DFT results

With HSEsol, we obtain for MgInAlTe4 [I-4] a formation energy per atom of -0.65 eV atom⁻¹. With r2SCAN+U, we obtain for CrYO4 [I4_1/a, #88] (remark: the magnetic order is undecided) a maximum local magnetic moment of 0.80 μB, a magnetization of 0.00 T and an energy change from FM to the most stable non-FM ordering of 0.0 meV per magnetic atom.